First-principles data

At the GGA-PBE level, rutile-type magnesium fluoride ((001)-plane biaxial strain: +1.6%, cell clamped out of plane) shows a static εr of 5.7. Measurements on unstrained MgF2 (P42/mnm) find a static permittivity of 5.5.

According to LDA, InTlAsBr in Fmmm (remark: without LO-TO splitting) has a highest optical phonon frequency at Γ of 213 cm⁻¹.

According to vdW-DF-cx, CaC2-type barium peroxide (under biaxial strain of -1% in the (110) plane) has a strain energy of 1.748 meV atom⁻¹ and an avg. in-plane stress (+ = tension) of -1.761 GPa.

According to GGA-PBE, trichromium silicide in Pm-3n has an a of 4.519 angstrom, a crystal density of 6.626 g cm⁻³, a mean nearest-neighbor separation of 2.326 angstrom, a minimum first-shell distance around Si of 2.526 angstrom and a distance from Si to its farthest first-shell neighbor of 2.526 angstrom. In experiments on it, a = 4.555 Å (A15) and the density is 6.4 g/cm³.

According to rev-vdW-DF2, orthorhombic silicon diselenide in Ibam has a conduction-band effective mass of 0.61 m₀.

At the vdW-DF level, Al2CuAg in Cm (-0.8% strain applied along the [001] axis) shows a calculated bandgap of 0.00 eV.

At the rev-vdW-DF2 level, a sheet of GeSb2Se4 (+2% uniaxial strain in its plane, at right angles to a shortest lattice vector, other dimensions held) shows a strain energy of 2.117 meV atom⁻¹ and an in-plane uniaxial stress (+ tensile, − compressive) of 1.656 N/m.

At the PBE0 level, ordered In0.5Sc0.5N in P-4m2 (under biaxial strain of +1% in the (001) plane) shows a calculated bandgap of 3.08 eV.

According to PBE+U, Al7CrBi4O18 in P2 has an a of 7.808 angstrom, a unit-cell parameter b of 5.819 angstrom, a cell length c of 8.277 angstrom and a conventional unit cell angle β of 90.10 deg.

At the LDA level, ordered CdS0.25Se0.25Te0.5 in C2/m shows a density of states within about 0.2 eV of the Fermi energy of 0.287 states/eV per atom.

At the GGA-PBEsol level, ordered Zr0.75Ti0.25O2 in Amm2 (pressure: 12 GPa) (remark: doubtful) shows a directional harmonic mean hole mass ⟨1/mh*⟩⁻¹ of 1.762 m₀.

At the GGA-PBE level, barium iron niobate in Amm2 (under biaxial strain of -1% in the (001) plane) shows a distance from Fe to its farthest first-shell neighbor of 2.228 angstrom and a perpendicular strain ε⊥ along the (001) normal of 0.410 %.

At the PET-MAD-S 1.6 (machine-learned potential) level, AlWN2 in P3m1 shows a B0 of 307 GPa.

According to GGA-PBEsol, Al5CuNiPt2 in P3m1 (+1.5% strain applied along the [0001] axis) has a strain averaged over the two transverse directions of -0.636 %.

According to GGA-PBEsol, Al2GaYN4 in P3m1 has a calculated bandgap of 2.01 eV.

According to GGA-PBE, zinc oxide (+1.6% strain applied along the [1-100] axis) has a calculated min. direct gap of 0.719 eV. When unstrained ZnO (wurtzite, P63mc) is measured, the band gap is 3.37 eV.